With DFT (LDA), we obtain for the (001) surface of Ca2PN3 (space group Cmce) (5.6 Å film) a calculated band gap Eg of 2.17 eV.
Calculations on the (100) surface of CaMnSb2 (space group P4/nmm) (6.4 Å film) with HISS (remark: not the ground state) yield a calculated band gap Eg of 0.00 eV.
With hybrid DFT (HSE06), we obtain for a (110)-oriented KRbS surface (space group No. 62) (10.6 Å film) a calculated band gap Eg of 2.40 eV.
With vdW-DF-cx, we obtain for CdNaRbTe2 (space group No. 66) a calculated band gap Eg of 1.48 eV.
Calculations on a thin film exposing the (0001) face of AlTaSi (about 11 Å thick, with Ga for the outermost Al) with hybrid DFT (HSE06) yield a calculated band gap Eg of 0.00 eV.
Calculations on a (010)-oriented NiCu2O3 surface (space group No. 59) (4.7 Å film) with hybrid DFT (HSE06) (remark: not the ground state) yield a calculated band gap Eg of 0.00 eV.
Calculations on Co8Ru (space group No. 139) with PBEsol+DMFT yield a calculated band gap Eg of 0.00 eV.
With WC, we obtain for a (100)-oriented SrTe2 surface (space group No. 140) (6.9 Å film) a calculated band gap Eg of 1.25 eV.
Calculations on Mg4Zr3TiO12 (space group P-1) with TPSSh yield a calculated band gap Eg of 3.88 eV.
With BEEF-vdW, we obtain for the (100) surface of CrSnO4 (space group I-4m2) (5.7 Å film) a calculated band gap Eg of 0.00 eV.
With EV93, we obtain for a (110)-oriented Sc4O surface (space group No. 64) (11.2 Å film) a calculated band gap Eg of 0.00 eV.
Calculations on a thin film exposing the (0001) face of CuPd3 (about 9 Å thick, with Au for the outermost Cu) with SOGGA yield a calculated band gap Eg of 0.00 eV.
With PBEsol+DMFT, we obtain for IrCo2Ni (space group P-6m2) a calculated band gap Eg of 0.00 eV.
With DFT (r2SCAN), we obtain for AlVO3 (space group No. 11) (remark: not the ground state) a calculated band gap Eg of 0.94 eV.
With DFT (r2SCAN), we obtain for a (010)-oriented ZnCd2PbSe4 surface (space group No. 8) (4.2 Å film) a calculated band gap Eg of 2.75 eV.
Calculations on OsKRbO2F4 (space group No. 8) with hybrid DFT (HSE06) yield a calculated band gap Eg of 3.22 eV.